DFT results

α-Ti (+4.5% shear, axes [11-20] and [1-100]) was studied in GFN1-xTB (tight binding), where its strain energy equals 7.182 meV per atom and its tangential stress equals 2.781 GPa.